First-principles data

| crystal | space group | method | remark | result |
|---|---|---|---|---|
| Ca3MgB16O28 | Pm, monoclinic | r2SCAN | - | volume 8.1 Å3/atom |
| NiCo(TeO3)2 | P2_1, monoclinic | r²SCAN+U | - | formation energy per atom -1.20 eV atom⁻¹ |
| NaMnPd2O6 | C2 | r²SCAN+U | the magnetic order is undecided | magnetic moment 0.40 Bohr magnetons per atom |
| TiBeC | P6_3/mmc, hexagonal | r2SCAN | - | volume 8.6 Å3/atom |
| beta-NaFeO2-type ZnGeN2 | - | r2SCAN | - | crystal density 6.05 g/cm³; ΔE vs. competing phases -231 meV/atom; atomization energy per atom 4.04 eV atom⁻¹ |
| NiZrS2 | P2/m | r²SCAN+rVV10 | - | volume 16.8 Å3/atom |
| CuSiB6 | C2/m | r²SCAN+rVV10 | - | volume 9.2 Å3/atom |
| Y2Pd3Te3 | Cc, monoclinic | r²SCAN+rVV10 | - | volume 25.4 Å3/atom |